DFT results

Crystal	Symmetry	System	Functional	Remark	Result
Ba5Mg18Ge13	P-62m, #189	-	r²SCAN	-	compression modulus 50 GPa
ScVO3	R-3, #148	-	r²SCAN	the magnetic order is undecided	maximum local magnetic moment 1.52 μB; J_s 0.43 T; E(lowest non-FM order) − E(FM) -1 meV per magnetic atom
Mn3Ru6Sn2Sb	P-3m1	-	r²SCAN	-	average volume per atom 14.9 A^3/atom
Ni2TiGe	Fm-3m, #225	(110) facet, slab: large	BEEF-vdW, on RPBE's structures	-	H adsorption energy (BEEF-vdW) -0.64 eV; N adsorption energy (BEEF-vdW) -1.86 eV; BEEF-vdW adsorption energy difference (H minus N) 1.22 eV
SrZnSi	P63/mmc, #194	(10-10) facet	r²SCAN	-	work function 3.27 eV
BaZr6Pb	Cmcm, #63	-	PBEsol	-	compression modulus 49 GPa
YZn2	P6/mmm	-	r²SCAN	-	average vacancy-set energy 1.77 eV
ZnSnP2	Cm	-	r²SCAN	-	modulus of elasticity in shear 43 GPa; Young's modulus (Y) 109 GPa
CsNdSe2	P63/mmc, #194	-	r²SCAN+rVV10	-	compression modulus 38 GPa
FeNbO4	Cc	-	HSE06	-	enthalpy of formation -2.31 eV/atom
Tl2ScGaSe4	P2/m, #10	-	r²SCAN	-	calculated smallest direct gap 1.09 eV; calculated band gap including spin-orbit coupling 0.30 eV
PbBe4HfO7	P63mc	-	r²SCAN	-	compression modulus 198 GPa
Fe9Co2Cu	P4/mmm, #123	-	r²SCAN	-	magnetic moment per atom 2.35 Bohr magnetons per atom
SiS2	I41/acd, #142	-	r²SCAN	-	modulus of elasticity in shear 14 GPa; Young's modulus (Y) 32 GPa
Lu2Sc6N7	Fm-3m, #225	-	r²SCAN	-	calculated band gap E_g 0.00 eV
Ti8AlB18	P6/mmm, #191	-	r²SCAN	-	magnetic moment per atom 0.00 Bohr magnetons per atom